First-principles data

We ran DFT-LDA on In2AlPAs2 (I-4m2, tetragonal) and found that its conduction-band effective mass is 0.04 m_e.
We ran rev-vdW-DF2 on Ca2MgO3 (P-3m1, trigonal) and found that its conduction-band effective mass is 0.68 m_e.
When NaLa2TlSe3S (Pm) is calculated with hybrid DFT (HSE06) (remark: doubtful), the conduction-band effective mass is 0.66 m_e.
When CsMgTlTe2 (C2/m) is calculated with AM05, the conduction-band effective mass is 0.65 m_e.
When KCdFCl2 (P21/m) is calculated with DFT (r2SCAN), the conduction-band effective mass is 0.51 m_e.
When a two-dimensional (2D) nanosheet of ordered W0.5Mo0.5S1.5Se0.5 (C2/m, monoclinic) (1 layer) is calculated with SCAN+rVV10, the conduction-band effective mass is 0.38 m_e.
We ran DFT (r2SCAN) on KRhTe2 (R3m, rhombohedral) and found that its conduction-band effective mass is 0.26 m_e.
We ran DFT (r2SCAN) on Ag2TeS3 (Cc) and found that its conduction-band effective mass is 0.54 m_e.
We ran DFT (r2SCAN) on ordered ThTlAuSe0.5S2.5 (Amm2, orthorhombic) (remark: doubtful) and found that its conduction-band effective mass is 0.78 m_e.
When InSb3S6 (P2_1/m, monoclinic) is calculated with HISS+SOC, the conduction-band effective mass is 0.38 m_e.
When PtSnSe (Pca21) is calculated with DFT (r2SCAN), the conduction-band effective mass is 0.16 m_e.
When Li2BaSiSTe3 (Cm, monoclinic) is calculated with DFT-LDA, the conduction-band effective mass is 0.34 m_e.
When CsRhSe2 (P-3m1, trigonal) is calculated with DFT (PBEsol), the conduction-band effective mass is 0.37 m_e.
We ran rev-vdW-DF2 on In3GaSe2S2 (Cm) (remark: doubtful) and found that its conduction-band effective mass is 0.24 m_e.
When ordered SrBiCuS2Te0.5Se0.5 (Amm2, orthorhombic) is calculated with DFT (r2SCAN), the conduction-band effective mass is 0.31 m_e.
We ran AM05 on CsKLiAlH6 (F-43m, cubic) and found that its conduction-band effective mass is 0.46 m_e.